Computed values

Calculations on a fluorite EuF2(110) slab (EuF2-terminated, with EuF2 beneath) with r²SCAN yield a mean in-plane tensile surface stress of 0.5 N/m.